Relaxed structures from a DFT study of Y on Ga's site at the threading screw (c-type) dislocation in GaN (P63mc)

They can include metastable forms and reference structures, such as a clean host or a free molecule. Learned potentials proposed many of the starting structures, and made any amorphous part.

The defect in the dipole's cell (Ga335N336Y, charge -1), relaxed in r2SCAN:
672
Lattice="17.5781 -19.2567 2.5678 20.6375 19.2567 -2.5087 0 0 10.3674" pbc="T T T"
N 15.396 13.27 -1.39
N 16.974 10.524 -1.34
N 23.313 10.564 -1.299
N 24.896 13.329 -1.287
N 20.141 10.552 -1.24
N 18.551 13.312 -1.185
N 21.724 13.324 -1.156
N 23.295 16.093 -0.986
Ga 13.748 8.695 -0.924
Ga 26.521 8.73 -0.881
N 20.125 16.085 -0.94
Ga 15.352 11.436 -0.802
Ga 15.342 5.948 -0.662
Ga 24.919 5.99 -0.671
Ga 16.943 8.697 -0.684
Ga 23.328 8.729 -0.663
Ga 24.925 11.477 -0.727
Ga 20.135 8.718 -0.596
Ga 18.536 11.458 -0.617
Ga 21.731 11.471 -0.593
Ga 16.936 14.208 -0.573
Ga 18.539 5.962 -0.509
Ga 21.73 5.98 -0.509
Ga 20.129 14.213 -0.455
Ga 23.322 14.222 -0.505
N 4.247 3.24 -0.25
Ga 16.949 3.213 -0.328
Ga 20.138 3.227 -0.277
Ga 23.318 3.247 -0.341
Ga 18.529 16.959 -0.23
Ga 21.709 16.965 -0.218
Ga 12.194 0.462 0.02
Ga 15.38 0.468 -0.009
Ga 18.56 0.473 0.003
Ga 21.726 0.488 0.011
Ga 24.863 0.519 -0.01
N 32.806 3.216 0.024
N 7.492 3.229 0.055
N 9.26 0.387 0.233
Ga 2.632 2.288 0.235
Ga 23.337 -2.262 0.374
Ga 5.827 2.286 0.353
Ga 34.456 2.264 0.403
Ga 13.821 -2.282 0.481
N 9.051 5.948 0.495
N 31.227 5.967 0.492
Ga 26.466 -2.268 0.569
Ga 31.241 2.286 0.709
N 29.555 3.215 0.679
N 10.62 8.701 0.684
N 29.656 8.734 0.745
Ga 24.963 -5.032 0.755
N 8.946 -3.146 0.778
N 10.736 3.213 0.8
N 7.429 -5.925 0.923
Ga 12.241 -5.022 0.91
Ga 10.631 -2.243 0.938
Ga 9.049 2.384 0.866
Ga 7.393 5.03 0.867
Ga 32.873 5.028 0.869
N 28.058 5.973 0.941
N 12.221 5.942 0.965
N 13.792 8.695 1.032
Ga 10.649 -7.769 1.147
Ga 28.106 -5.029 1.14
N 31.486 -3.233 1.144
Ga 8.985 7.777 1.14
N 26.483 8.736 1.074
N 15.392 11.438 1.152
N 24.898 11.499 1.228
N 5.813 -3.164 1.319
Y 29.647 -1.99 1.324
N 26.462 3.201 1.345
Ga 29.705 5.032 1.337
N 15.37 5.919 1.295
N 24.893 5.967 1.284
N 16.964 8.686 1.269
N 23.31 8.726 1.291
N 18.553 11.464 1.336
Ga 29.736 -7.791 1.427
Ga 9.062 -4.983 1.366
N 13.799 3.136 1.435
Ga 10.581 5.022 1.384
N 18.549 5.934 1.446
N 21.725 5.952 1.445
N 20.136 8.708 1.358
N 21.724 11.482 1.36
N 16.98 14.226 1.383
N 23.309 14.254 1.45
Ga 7.477 -7.769 1.503
N 34.545 -3.166 1.531
Ga 12.163 7.784 1.528
N 20.14 14.237 1.499
N 16.969 3.166 1.629
N 23.319 3.19 1.616
Ga 28.113 7.809 1.555
Ga 13.757 10.533 1.638
Ga 31.349 -5.051 1.679
N 7.162 -0.372 1.665
N 28.223 0.399 1.749
N 20.147 3.181 1.678
Ga 26.522 10.569 1.722
N 18.558 16.997 1.723
N 21.718 17.003 1.736
Ga 5.876 -5.03 1.788
N 4.164 -0.39 1.809
Ga 26.518 5.074 1.826
Ga 15.346 7.781 1.835
Ga 15.372 13.257 1.837
Ga 7.397 -2.253 1.891
N 1.024 -0.408 1.86
N 32.855 -0.356 1.898
N 36.068 -0.407 1.934
N 15.41 0.394 1.947
Ga 28.084 2.332 1.864
Ga 13.749 5.026 1.864
Ga 24.926 7.819 1.854
Ga 16.951 10.525 1.891
Ga 23.332 10.563 1.931
Ga 24.929 13.32 1.941
N 12.248 0.287 1.976
N 18.583 0.419 1.959
N 21.767 0.428 1.968
N 24.965 0.424 1.953
Ga 18.543 7.79 1.997
Ga 21.735 7.808 2.004
Ga 20.139 10.548 1.99
Ga 18.543 13.287 2.043
Ga 12.228 2.218 2.051
Ga 16.947 5.041 2.095
Ga 23.332 5.065 2.087
Ga 21.734 13.303 2.073
Ga 4.251 -2.279 2.192
Ga 32.916 -2.301 2.165
N 29.6 0.015 2.209
N 2.621 2.352 2.191
Ga 20.141 5.053 2.163
Ga 23.325 16.057 2.242
N 15.397 -16.028 2.319
N 18.61 -16.022 2.256
N 17.013 -2.336 2.276
N 20.204 -2.325 2.257
N 23.412 -2.318 2.335
Ga 8.805 0.345 2.309
Ga 15.378 2.288 2.315
Ga 24.925 2.324 2.287
N 5.804 2.379 2.302
Ga 20.133 16.042 2.288
N 13.835 -2.362 2.433
Ga 18.559 2.301 2.395
Ga 21.743 2.312 2.396
N 34.455 2.354 2.362
N 17.003 -13.287 2.509
N 20.212 -13.284 2.51
N 18.612 -5.07 2.48
N 21.811 -5.062 2.522
N 18.609 -10.547 2.606
N 17.011 -7.811 2.629
N 20.212 -7.806 2.611
N 15.417 -5.08 2.583
N 26.672 -2.323 2.56
Ga 2.602 0.462 2.594
Ga 5.717 0.474 2.586
N 13.793 -13.287 2.666
N 23.424 -13.291 2.687
N 15.405 -10.549 2.689
N 21.815 -10.546 2.678
N 23.414 -7.801 2.743
N 25.013 -5.048 2.714
Ga 17.001 -0.453 2.698
Ga 20.177 -0.444 2.699
Ga 23.364 -0.429 2.726
Ga 34.483 0.448 2.702
Ga 37.657 0.456 2.676
N 31.271 2.54 2.685
Ga 17.016 -16.973 2.811
N 13.812 -7.814 2.798
Ga 13.842 -0.46 2.752
Ga 26.56 -0.42 2.75
Ga 31.401 0.668 2.76
N 8.962 2.27 2.822
N 7.422 5.059 2.821
N 32.867 5.121 2.823
N 25.015 -10.554 2.907
N 12.2 -10.536 2.919
N 12.231 -5.09 2.862
N 10.678 -2.422 2.898
N 26.603 -7.803 3.018
Ga 18.613 -3.2 2.974
Ga 21.802 -3.189 3.006
Ga 4.203 3.212 2.977
Ga 15.419 -14.225 3.136
Ga 18.608 -14.22 3.063
Ga 21.793 -14.221 3.146
N 10.609 -7.77 3.103
N 28.21 -5.053 3.115
Ga 15.441 -3.21 3.066
Ga 10.716 -0.535 3.107
N 9.031 7.765 3.098
Ga 17.017 -11.47 3.241
Ga 20.202 -11.465 3.238
Ga 17.027 -5.96 3.202
Ga 20.208 -5.951 3.175
Ga 25.019 -3.165 3.165
Ga 15.431 -8.717 3.344
Ga 18.614 -8.711 3.254
Ga 21.798 -8.707 3.315
Ga 23.393 -5.94 3.294
N 9.009 -4.991 3.327
Ga 7.377 3.178 3.268
Ga 32.92 3.254 3.264
N 10.627 4.971 3.345
N 29.632 5.059 3.294
Ga 13.829 -11.465 3.396
Ga 23.384 -11.47 3.396
N 29.788 -7.803 3.385
Ga 13.852 -5.973 3.385
Ga 12.3 -3.239 3.365
Ga 24.975 -8.713 3.524
N 7.433 -7.753 3.461
N 29.969 -2.42 3.523
N 12.206 7.75 3.486
N 28.066 7.806 3.511
Ga 12.239 -8.703 3.576
Ga 26.563 -5.951 3.577
N 31.424 -5.076 3.634
N 13.795 10.523 3.594
Ga 10.65 -11.464 3.693
Ga 10.654 -5.932 3.73
N 5.844 -4.979 3.746
Ga 28.249 -3.235 3.718
Ga 8.979 5.923 3.719
Ga 31.294 5.959 3.717
N 26.486 10.569 3.677
N 7.428 -2.171 3.85
N 27.965 2.283 3.812
N 13.796 4.985 3.821
N 26.459 5.055 3.781
N 15.379 7.761 3.79
N 24.894 7.809 3.808
N 16.97 10.532 3.844
N 15.387 13.296 3.789
Ga 9.063 -8.692 3.908
Ga 28.152 -8.716 3.853
Ga 29.645 3.233 3.9
N 18.554 7.779 3.95
Ga 10.573 8.695 3.912
N 20.14 10.552 3.943
N 23.312 10.566 3.885
N 24.895 13.331 3.897
Ga 29.76 -5.972 4.007
Ga 9.079 -3.164 3.982
N 12.242 2.176 3.995
Ga 10.565 3.137 3.994
N 16.967 5.012 4.049
N 23.303 5.044 4.04
N 21.724 7.797 3.957
Ga 29.702 8.726 3.972
N 18.549 13.311 3.998
N 21.723 13.325 4.028
N 33.004 -2.259 4.117
N 4.256 -2.232 4.147
N 20.139 5.028 4.116
Ga 7.478 -5.929 4.151
Ga 29.757 -0.637 4.17
N 24.872 2.289 4.238
Ga 12.153 5.93 4.192
Ga 28.106 5.984 4.172
N 20.12 16.083 4.244
N 23.294 16.093 4.198
N 15.382 2.246 4.269
N 18.556 2.266 4.349
N 21.724 2.278 4.349
Ga 13.75 8.695 4.26
Ga 26.52 8.734 4.303
Ga 31.4 -3.289 4.408
Ga 15.348 11.448 4.379
Ga 5.896 -3.175 4.544
N 2.647 0.502 4.546
N 5.848 0.535 4.518
Ga 15.343 5.948 4.522
Ga 24.918 5.994 4.514
Ga 16.941 8.701 4.499
Ga 23.327 8.731 4.522
Ga 24.924 11.479 4.457
N 37.679 0.495 4.63
Ga 26.503 3.266 4.577
Ga 20.134 8.718 4.588
Ga 18.536 11.458 4.567
Ga 21.73 11.471 4.591
Ga 16.937 14.205 4.616
N 13.775 -0.509 4.708
N 16.974 -0.49 4.652
N 20.153 -0.481 4.653
N 23.307 -0.476 4.678
N 26.389 -0.48 4.704
N 31.347 0.458 4.69
N 34.511 0.491 4.655
Ga 13.741 3.199 4.657
Ga 18.539 5.963 4.675
Ga 21.73 5.98 4.675
Ga 20.128 14.212 4.729
Ga 23.322 14.222 4.679
N 17.012 -16.914 4.767
Ga 34.534 -3.231 4.751
Ga 23.32 3.247 4.843
N 18.596 -3.226 4.928
Ga 7.505 -0.405 4.903
Ga 27.99 0.522 4.925
N 4.248 3.24 4.933
Ga 16.95 3.213 4.856
Ga 20.139 3.227 4.906
N 18.607 -14.173 5.017
N 15.391 -3.232 5.022
N 21.8 -3.223 4.961
Ga 4.259 -0.449 5.043
Ga 18.522 16.954 4.953
Ga 21.706 16.964 4.966
N 15.412 -14.174 5.091
N 21.801 -14.167 5.099
N 20.211 -5.964 5.129
N 25.013 -3.22 5.125
Ga 1.06 -0.461 5.089
Ga 32.915 -0.498 5.094
N 10.462 -0.406 5.087
N 17.009 -11.438 5.194
N 20.209 -11.438 5.191
N 18.61 -8.702 5.207
N 17.006 -5.964 5.156
Ga 36.095 -0.473 5.157
Ga 12.195 0.462 5.203
Ga 15.381 0.468 5.175
Ga 18.563 0.472 5.186
Ga 21.731 0.485 5.196
Ga 24.871 0.519 5.176
N 7.493 3.228 5.238
N 32.835 3.232 5.219
N 23.409 -11.452 5.35
N 13.812 -11.425 5.35
N 15.407 -8.697 5.298
N 21.814 -8.705 5.268
N 13.796 -5.96 5.341
N 23.418 -5.965 5.251
N 12.165 -3.205 5.328
N 9.261 0.386 5.416
Ga 2.635 2.288 5.419
Ga 15.428 -16.054 5.544
Ga 18.606 -16.048 5.484
N 12.2 -8.695 5.532
N 25.013 -8.724 5.48
N 26.615 -5.971 5.533
Ga 17.004 -2.283 5.504
Ga 20.191 -2.278 5.482
Ga 23.378 -2.265 5.549
Ga 5.827 2.285 5.536
N 10.609 -11.451 5.649
Ga 34.472 2.265 5.588
Ga 17.018 -13.298 5.738
Ga 20.196 -13.295 5.74
N 10.59 -5.932 5.689
Ga 18.61 -5.033 5.71
N 28.241 -3.192 5.668
Ga 13.823 -2.282 5.665
N 9.05 5.946 5.678
N 31.235 5.969 5.676
Ga 18.61 -10.542 5.836
N 28.201 -8.732 5.811
Ga 20.205 -7.786 5.84
Ga 15.425 -5.036 5.814
Ga 21.797 -5.029 5.751
Ga 26.554 -2.242 5.779
Ga 31.274 2.245 5.848
Ga 13.849 -13.277 5.895
Ga 23.377 -13.304 5.913
Ga 15.43 -10.537 5.919
Ga 21.794 -10.543 5.907
N 9.02 -8.694 5.864
Ga 17.021 -7.787 5.86
Ga 24.98 -5.023 5.944
N 29.596 3.208 5.852
N 10.619 8.696 5.867
N 29.657 8.733 5.929
Ga 13.834 -7.787 6.029
Ga 23.39 -7.788 5.971
N 29.805 -5.966 5.963
N 8.946 -3.145 5.962
Ga 9.049 2.383 6.05
N 10.736 3.212 5.984
Ga 24.977 -10.559 6.134
Ga 12.241 -10.537 6.146
N 7.429 -5.923 6.107
Ga 12.242 -5.02 6.093
Ga 10.632 -2.242 6.122
Ga 7.393 5.029 6.051
Ga 32.88 5.029 6.053
N 12.221 5.941 6.148
N 28.068 5.966 6.127
Ga 26.565 -7.795 6.244
N 13.793 8.691 6.215
Ga 10.65 -7.766 6.33
Ga 28.15 -5.039 6.332
Ga 8.984 7.774 6.324
N 26.486 8.733 6.259
N 15.394 11.433 6.332
N 31.384 -3.169 6.351
N 24.899 11.497 6.412
Ga 9.062 -4.982 6.55
N 5.813 -3.163 6.502
N 26.497 3.175 6.535
Ga 29.716 5.02 6.513
N 15.371 5.918 6.479
N 24.902 5.958 6.469
N 16.965 8.684 6.452
N 20.138 8.707 6.542
N 23.313 8.723 6.475
N 18.554 11.463 6.52
N 21.725 11.481 6.544
Ga 29.742 -7.796 6.616
N 13.799 3.135 6.618
Ga 10.581 5.021 6.567
N 18.55 5.933 6.629
N 21.728 5.95 6.629
N 16.977 14.223 6.571
N 23.309 14.253 6.634
Ga 7.477 -7.767 6.687
N 34.529 -3.176 6.707
Ga 29.725 -2.238 6.712
Ga 12.163 7.782 6.712
Ga 28.116 7.804 6.738
N 20.139 14.237 6.682
N 7.162 -0.371 6.848
N 16.97 3.165 6.812
N 23.328 3.187 6.799
Ga 13.757 10.53 6.822
Ga 31.331 -5.047 6.857
N 28.216 0.356 6.902
N 20.149 3.181 6.862
Ga 26.523 10.567 6.905
N 18.552 16.995 6.905
N 21.715 17.003 6.919
Ga 5.876 -5.03 6.972
N 1.027 -0.41 7.044
N 4.165 -0.391 6.993
Ga 28.134 2.297 7.039
Ga 13.75 5.025 7.047
Ga 26.53 5.058 7.008
Ga 15.346 7.779 7.019
Ga 24.93 7.813 7.037
Ga 15.373 13.245 7.026
Ga 7.397 -2.253 7.075
N 32.907 -0.383 7.061
N 36.077 -0.413 7.116
N 15.41 0.395 7.13
N 18.583 0.42 7.142
N 24.965 0.417 7.139
Ga 16.952 10.522 7.075
Ga 23.333 10.561 7.115
Ga 24.929 13.319 7.125
N 29.519 -0.295 7.191
N 12.248 0.287 7.159
N 21.765 0.428 7.152
Ga 12.228 2.218 7.235
Ga 18.544 7.789 7.18
Ga 21.737 7.806 7.187
Ga 20.14 10.547 7.174
Ga 18.543 13.286 7.228
Ga 32.917 -2.299 7.341
Ga 16.948 5.041 7.279
Ga 20.143 5.052 7.347
Ga 23.336 5.062 7.271
Ga 21.734 13.303 7.257
N 18.614 -16.021 7.44
Ga 4.25 -2.279 7.375
N 20.199 -2.324 7.438
N 2.62 2.35 7.375
Ga 23.323 16.058 7.425
N 15.407 -16.023 7.502
N 17.011 -2.336 7.459
N 23.395 -2.322 7.508
Ga 8.805 0.344 7.493
Ga 15.378 2.288 7.499
Ga 24.936 2.317 7.468
N 34.455 2.34 7.548
N 5.804 2.379 7.485
Ga 20.13 16.042 7.472
N 13.834 -2.362 7.616
Ga 18.56 2.301 7.579
Ga 21.747 2.311 7.579
N 17.006 -13.286 7.692
N 20.213 -13.284 7.694
N 18.611 -5.07 7.664
N 21.807 -5.065 7.706
N 26.612 -2.339 7.748
N 18.609 -10.547 7.789
N 17.011 -7.811 7.813
N 20.211 -7.808 7.794
N 15.417 -5.08 7.767
Ga 2.603 0.461 7.778
Ga 5.717 0.474 7.77
N 31.25 2.406 7.844
N 13.8 -13.28 7.852
N 23.423 -13.293 7.87
N 15.407 -10.547 7.873
N 21.814 -10.549 7.862
N 23.41 -7.807 7.925
N 25.005 -5.061 7.899
Ga 13.842 -0.46 7.936
Ga 17 -0.452 7.881
Ga 20.175 -0.444 7.882
Ga 23.359 -0.433 7.907
Ga 26.56 -0.428 7.935
Ga 34.5 0.439 7.891
Ga 31.433 0.541 7.899
Ga 37.661 0.453 7.86
Ga 17.022 -16.973 7.995
N 13.812 -7.814 7.982
N 12.231 -5.09 8.046
N 8.962 2.27 8.006
N 7.421 5.058 8.004
N 32.851 5.081 8.009
N 25.012 -10.561 8.089
N 12.202 -10.534 8.103
N 10.678 -2.422 8.082
Ga 18.609 -14.22 8.247
N 26.595 -7.821 8.197
Ga 15.44 -3.21 8.249
Ga 18.609 -3.201 8.157
Ga 21.789 -3.191 8.187
Ga 4.202 3.211 8.16
Ga 15.423 -14.224 8.32
Ga 21.793 -14.222 8.329
N 10.609 -7.77 8.287
N 28.197 -5.118 8.27
Ga 24.97 -3.177 8.347
Ga 10.716 -0.535 8.29
N 9.03 7.762 8.282
Ga 17.018 -11.469 8.425
Ga 20.201 -11.466 8.422
Ga 18.613 -8.712 8.438
Ga 17.026 -5.96 8.386
Ga 20.205 -5.953 8.359
Ga 32.883 3.202 8.428
Ga 15.431 -8.716 8.529
Ga 21.794 -8.71 8.498
Ga 23.385 -5.949 8.478
N 9.009 -4.991 8.51
Ga 12.3 -3.239 8.549
Ga 7.376 3.178 8.451
N 10.627 4.97 8.529
N 29.634 5.028 8.476
Ga 13.831 -11.463 8.581
Ga 23.382 -11.473 8.579
N 7.433 -7.753 8.644
N 29.787 -7.81 8.573
Ga 13.852 -5.972 8.569
Ga 24.969 -8.723 8.708
N 29.899 -2.506 8.708
N 12.205 7.748 8.67
N 28.068 7.797 8.695
Ga 12.239 -8.702 8.76
Ga 26.55 -5.975 8.765
N 31.42 -5.105 8.804
Ga 28.118 -3.286 8.812
N 13.791 10.523 8.777
Ga 10.652 -11.465 8.876
Ga 10.654 -5.932 8.914
N 5.844 -4.98 8.93
Ga 8.979 5.922 8.903
Ga 31.29 5.945 8.901
N 26.488 10.566 8.86
Ga 28.149 -8.721 9.037
N 7.428 -2.171 9.034
N 27.957 2.244 9.001
N 13.796 4.984 9.005
N 26.461 5.044 8.962
N 15.378 7.761 8.975
N 24.895 7.806 8.991
Ga 9.063 -8.693 9.092
Ga 29.663 -0.664 9.137
Ga 29.628 3.206 9.093
N 18.556 7.776 9.133
N 21.725 7.797 9.14
Ga 10.572 8.693 9.095
Ga 29.746 -5.977 9.199
Ga 9.078 -3.164 9.166
N 12.241 2.175 9.179
Ga 10.564 3.137 9.178
N 16.966 5.012 9.233
N 23.303 5.042 9.224
Ga 29.702 8.721 9.156
Ga 7.478 -5.929 9.334
N 33.001 -2.267 9.282
N 4.255 -2.232 9.331
N 20.139 5.028 9.299
N 24.866 2.285 9.418
Ga 12.153 5.928 9.376
Ga 28.107 5.973 9.354
N 15.381 2.246 9.452
N 18.555 2.266 9.533
N 21.722 2.279 9.532
Ga 31.424 -3.332 9.574
Ga 5.896 -3.175 9.727
N 2.643 0.502 9.73
N 5.847 0.535 9.702
N 16.972 -0.49 9.836
N 20.149 -0.481 9.836
N 31.266 0.342 9.84
N 34.485 0.481 9.846
N 37.67 0.492 9.814
Ga 13.741 3.198 9.841
Ga 26.498 3.255 9.757
Ga 34.528 -3.231 9.941
N 13.774 -0.509 9.892
N 23.299 -0.477 9.859
N 26.386 -0.479 9.899
N 17.01 -16.917 9.952
N 18.587 -3.228 10.112
N 21.773 -3.226 10.143
Ga 7.504 -0.405 10.087
Ga 28.002 0.501 10.135
N 18.605 -14.175 10.201
N 15.387 -3.233 10.205
Ga 4.257 -0.449 10.227
N 15.408 -14.179 10.275
N 21.8 -14.169 10.283
N 17.002 -5.967 10.34
N 20.204 -5.967 10.313
N 24.929 -3.233 10.302
Ga 1.056 -0.461 10.273
Ga 32.885 -0.51 10.286
Ga 36.083 -0.475 10.344
N 10.462 -0.406 10.271
N 17.006 -11.442 10.378
N 20.206 -11.44 10.375
N 18.607 -8.704 10.391
N 23.402 -5.975 10.434
N 23.405 -11.457 10.533
N 13.805 -11.44 10.536
N 15.404 -8.703 10.482
N 21.808 -8.71 10.452
N 13.794 -5.963 10.525
N 12.164 -3.206 10.512
Ga 15.423 -16.058 10.729
Ga 18.604 -16.05 10.668
N 12.198 -8.701 10.716
N 25.003 -8.736 10.663
N 26.584 -6.005 10.721
N 28.019 -3.295 10.696
Ga 16.999 -2.283 10.689
Ga 20.176 -2.277 10.668
N 10.607 -11.463 10.834
Ga 17.014 -13.301 10.921
Ga 20.194 -13.296 10.923
N 10.589 -5.934 10.873
Ga 18.606 -5.035 10.894
Ga 21.788 -5.031 10.934
Ga 18.607 -10.544 11.02
N 9.02 -8.698 11.048
N 28.196 -8.737 10.995
Ga 17.017 -7.79 11.044
Ga 20.201 -7.789 11.024
Ga 15.423 -5.037 10.998
Ga 13.836 -13.298 11.077
Ga 23.375 -13.307 11.097
Ga 15.425 -10.544 11.103
Ga 21.791 -10.546 11.091
Ga 13.832 -7.79 11.212
Ga 23.384 -7.794 11.155
N 29.783 -5.955 11.157
Ga 24.973 -10.566 11.318
Ga 12.238 -10.544 11.33
Ga 26.554 -7.81 11.429
